Ru2Al3, slab cut parallel to the (001) plane, about 14 Å thick
functional: revPBE
work function φ: 3.19 eV